First-principles data

r2SCAN run on Sc3Pt2AuIn3 (P-62m, No. 189) finished: per-atom electron population of the occupied Sc(3d) states = 1.8, band center ε_3d − EF of occupied Sc states = -2.14 eV, per-atom electron population of the occupied Pt(5d) states = 9.0, band center ε_5d − EF of occupied Pt states = -3.42 eV, per-atom electron population of the occupied Au(5d) states = 9.5, band center ε_5d − EF of occupied Au states = -5.43 eV
r2SCAN run on Mg4NbRh5 (P4/mmm, No. 123) finished: per-atom electron population of the occupied Nb(4d) states = 4.0, band center ε_4d − EF of occupied Nb states = -3.67 eV, per-atom electron population of the occupied Rh(4d) states = 8.7, band center ε_4d − EF of occupied Rh states = -2.29 eV
r2SCAN run on CaCu6Sn6 (Immm, No. 71) finished: per-atom electron population of the occupied Cu(3d) states = 9.8, band center ε_3d − EF of occupied Cu states = -3.56 eV, per-atom electron population of the occupied Sn(5s) states = 1.6, band center ε_5s − EF of occupied Sn states = -7.54 eV, per-atom electron population of the occupied Sn(5p) states = 3.0, band center ε_5p − EF of occupied Sn states = -3.71 eV
r2SCAN run on Ca8AuZn2 (Cm) finished: per-atom electron population of the occupied Au(5d) states = 9.8, band center ε_5d − EF of occupied Au states = -4.86 eV, per-atom electron population of the occupied Zn(3d) states = 10, band center ε_3d − EF of occupied Zn states = -7.27 eV
r2SCAN+rVV10 run on C10H11ClCuN4O (P-1, No. 2) finished: per-atom electron population of the occupied Cu(3d) states = 9.3, copper 3d band centre (filled states only, valence band top at zero) = -2.27 eV, per-atom electron population of the occupied C(2p) states = 2.8, carbon 2p band centre (filled states only, valence band top at zero) = -5.15 eV, per-atom electron population of the occupied O(2p) states = 4.5, oxygen 2p band centre (filled states only, valence band top at zero) = -5.30 eV
r2SCAN run on Y4PtAsSe2 (P2/m) finished: per-atom electron population of the occupied As(4p) states = 4.0, band center ε_4p − EF of occupied As states = -2.99 eV, per-atom electron population of the occupied Se(4p) states = 4.7, band center ε_4p − EF of occupied Se states = -4.49 eV
r2SCAN run on Ba2Pt3ZnGa4 (P-4m2) finished: per-atom electron population of the occupied Ba(5p) states = 5.9, band center ε_5p − EF of occupied Ba states = -13.29 eV, per-atom electron population of the occupied Pt(5d) states = 9.1, band center ε_5d − EF of occupied Pt states = -3.28 eV, per-atom electron population of the occupied Zn(3d) states = 10, band center ε_3d − EF of occupied Zn states = -7.51 eV
r2SCAN+rVV10 run on La6SeS5 (C2/m, No. 12) finished: per-atom electron population of the occupied La(5d) states = 2.1, per-atom electron population of the occupied La(4f) states = 0.2, band center ε_4f − EF of occupied La states = -2.43 eV, per-atom electron population of the occupied Se(4p) states = 4.4, band center ε_4p − EF of occupied Se states = -4.37 eV, per-atom electron population of the occupied S(3p) states = 4.5
r2SCAN run on V6MoAl (Amm2, No. 38) finished: per-atom electron population of the occupied V(3d) states = 4.0, band center ε_3d − EF of occupied V states = -1.40 eV, per-atom electron population of the occupied Mo(4d) states = 5.5, band center ε_4d − EF of occupied Mo states = -2.24 eV, per-atom electron population of the occupied Al(3p) states = 2.6, band center ε_3p − EF of occupied Al states = -2.75 eV
r2SCAN run on HfNb (P4/nmm, No. 129) finished: per-atom electron population of the occupied Hf(5d) states = 3.0, band center ε_5d − EF of occupied Hf states = -1.50 eV, per-atom electron population of the occupied Nb(4d) states = 4.4, band center ε_4d − EF of occupied Nb states = -1.67 eV
r2SCAN run on Zr4MnIr3 (I4/mmm, No. 139) finished: per-atom electron population of the occupied Zr(4d) states = 3.0, band center ε_4d − EF of occupied Zr states = -2.95 eV, per-atom electron population of the occupied Mn(3d) states = 5.7, band center ε_3d − EF of occupied Mn states = -2.66 eV, per-atom electron population of the occupied Ir(5d) states = 8.0, band center ε_5d − EF of occupied Ir states = -3.43 eV
r2SCAN run on Pd6Ag3Sb (P2_1/m, No. 11) finished: per-atom electron population of the occupied Sb(5p) states = 3.1, band center ε_5p − EF of occupied Sb states = -4.71 eV
r2SCAN run on KPO3NH3 (P21/c) finished: per-atom electron population of the occupied K(3p) states = 6.0, potassium 3p band centre (filled states only, valence band top at zero) = -10.99 eV, per-atom electron population of the occupied P(3p) states = 1.2, phosphorus 3p band centre (filled states only, valence band top at zero) = -4.65 eV, per-atom electron population of the occupied O(2p) states = 5.1, oxygen 2p band centre (filled states only, valence band top at zero) = -1.99 eV
r2SCAN run on Au5AlSn (C2/c, No. 15) finished: per-atom electron population of the occupied Au(5d) states = 9.7, band center ε_5d − EF of occupied Au states = -4.70 eV, per-atom electron population of the occupied Al(3p) states = 2.2, band center ε_3p − EF of occupied Al states = -4.17 eV, per-atom electron population of the occupied Sn(5s) states = 1.6, band center ε_5s − EF of occupied Sn states = -7.35 eV
r2SCAN run on Ni16GeP5 (P-1, No. 2) finished: per-atom electron population of the occupied P(3p) states = 3.8, band center ε_3p − EF of occupied P states = -6.03 eV
r2SCAN+rVV10 run on Ba2P7Cl (P2_1/m, No. 11) finished: per-atom electron population of the occupied Ba(5p) states = 6.0, barium 5p band centre (filled states only, valence band top at zero) = -13.03 eV, per-atom electron population of the occupied P(3p) states = 3.6, per-atom electron population of the occupied Cl(3p) states = 5.8, chlorine 3p band centre (filled states only, valence band top at zero) = -3.49 eV
r2SCAN run on YIrPdGe2 (I-4m2, No. 119) finished: per-atom electron population of the occupied Ge(4s) states = 1.3, band center ε_4s − EF of occupied Ge states = -9.88 eV, per-atom electron population of the occupied Ge(4p) states = 2.9, band center ε_4p − EF of occupied Ge states = -4.20 eV
r2SCAN run on ScTiRuRh (P4mm, No. 99) finished: per-atom electron population of the occupied Rh(4d) states = 8.4, band center ε_4d − EF of occupied Rh states = -3.26 eV
r2SCAN+rVV10 run on C16H17BrN2O4 (P-1, No. 2) finished: per-atom electron population of the occupied N(2p) states = 3.5, nitrogen 2p band centre (filled states only, valence band top at zero) = -5.08 eV, per-atom electron population of the occupied Br(4p) states = 5.1, bromine 4p band centre (filled states only, valence band top at zero) = -2.77 eV
r2SCAN run on Zr2Co3Sn (P6_3/mmc, No. 194) finished: per-atom electron population of the occupied Zr(4d) states = 3.2, band center ε_4d − EF of occupied Zr states = -2.24 eV, per-atom electron population of the occupied Co(3d) states = 7.7, band center ε_3d − EF of occupied Co states = -2.72 eV, per-atom electron population of the occupied Sn(5s) states = 1.3, band center ε_5s − EF of occupied Sn states = -8.67 eV
r2SCAN run on Zn4P6N12S (I-43m, No. 217) finished: per-atom electron population of the occupied Zn(3d) states = 10, zinc 3d band centre (filled states only, valence band top at zero) = -5.04 eV, per-atom electron population of the occupied P(3p) states = 1.4, phosphorus 3p band centre (filled states only, valence band top at zero) = -6.69 eV, per-atom electron population of the occupied N(2p) states = 4.5, nitrogen 2p band centre (filled states only, valence band top at zero) = -3.56 eV
r2SCAN run on Pd9SnBi2 (P4/mmm) finished: per-atom electron population of the occupied Bi(6s) states = 1.7, band center ε_6s − EF of occupied Bi states = -11.52 eV, per-atom electron population of the occupied Bi(6p) states = 3.0, band center ε_6p − EF of occupied Bi states = -4.74 eV
r2SCAN run on Mg2Rh2P (P4/mbm) finished: per-atom electron population of the occupied Rh(4d) states = 8.6, band center ε_4d − EF of occupied Rh states = -3.21 eV, per-atom electron population of the occupied P(3p) states = 3.7, band center ε_3p − EF of occupied P states = -5.28 eV
r2SCAN+rVV10 run on C12H8Br2MnN4 (Pnnm, No. 58) finished: per-atom electron population of the occupied H(1s) states = 0.6, hydrogen 1s band centre (filled states only, valence band top at zero) = -6.79 eV, per-atom electron population of the occupied Br(4p) states = 5.6, bromine 4p band centre (filled states only, valence band top at zero) = -2.31 eV
r2SCAN run on YPt5Si (P4/mmm, No. 123) finished: per-atom electron population of the occupied Y(4d) states = 2.2, band center ε_4d − EF of occupied Y states = -3.30 eV, per-atom electron population of the occupied Pt(5d) states = 9.0, band center ε_5d − EF of occupied Pt states = -3.26 eV, per-atom electron population of the occupied Si(3p) states = 2.8, band center ε_3p − EF of occupied Si states = -5.05 eV
r2SCAN run on MgZr2Rh2 (P4/mbm, No. 127) finished: per-atom electron population of the occupied Zr(4d) states = 3.1, band center ε_4d − EF of occupied Zr states = -2.44 eV, per-atom electron population of the occupied Rh(4d) states = 8.4, band center ε_4d − EF of occupied Rh states = -2.90 eV
r2SCAN run on ScZr2TiO (P4/mmm, No. 123) finished: per-atom electron population of the occupied Sc(3d) states = 1.8, band center ε_3d − EF of occupied Sc states = -1.64 eV, per-atom electron population of the occupied Zr(4d) states = 3.1, band center ε_4d − EF of occupied Zr states = -1.49 eV, per-atom electron population of the occupied Ti(3d) states = 2.7, band center ε_3d − EF of occupied Ti states = -0.93 eV
r2SCAN+rVV10 run on C5H9N2O8Tb (C2221) finished: per-atom electron population of the occupied N(2p) states = 4.1, nitrogen 2p band centre (filled states only, valence band top at zero) = -5.21 eV, per-atom electron population of the occupied H(1s) states = 0.7, hydrogen 1s band centre (filled states only, valence band top at zero) = -5.90 eV, per-atom electron population of the occupied Tb(5d) states = 1.2, terbium 5d band centre (filled states only, valence band top at zero) = -3.87 eV
r2SCAN+rVV10 run on Cs5Re3S7 (Cm, No. 8) finished: per-atom electron population of the occupied Cs(5p) states = 6.0, cesium 5p band centre (filled states only, valence band top at zero) = -8.75 eV, per-atom electron population of the occupied Re(5d) states = 5.5, rhenium 5d band centre (filled states only, valence band top at zero) = -3.29 eV, per-atom electron population of the occupied S(3p) states = 4.8, sulfur 3p band centre (filled states only, valence band top at zero) = -2.48 eV
r2SCAN+rVV10 run on C14H10O6S (P2_1/m, No. 11) finished: per-atom electron population of the occupied C(2p) states = 2.7, carbon 2p band centre (filled states only, valence band top at zero) = -4.29 eV, per-atom electron population of the occupied H(1s) states = 0.6, hydrogen 1s band centre (filled states only, valence band top at zero) = -5.52 eV, per-atom electron population of the occupied O(2p) states = 4.7, oxygen 2p band centre (filled states only, valence band top at zero) = -3.26 eV
r2SCAN run on Sr3RhTiO7 (I4mm, No. 107) finished: per-atom electron population of the occupied Rh(4d) states = 6.9, band center ε_4d − EF of occupied Rh states = -3.92 eV, per-atom electron population of the occupied Ti(3d) states = 2.0, band center ε_3d − EF of occupied Ti states = -4.14 eV, per-atom electron population of the occupied O(2p) states = 5.1, band center ε_2p − EF of occupied O states = -3.17 eV
r2SCAN run on La3AuZn (Cmcm, No. 63) finished: per-atom electron population of the occupied La(5d) states = 2.4, band center ε_5d − EF of occupied La states = -1.61 eV, per-atom electron population of the occupied La(4f) states = 0.2, band center ε_4f − EF of occupied La states = -1.26 eV, per-atom electron population of the occupied Au(5d) states = 9.5, band center ε_5d − EF of occupied Au states = -4.86 eV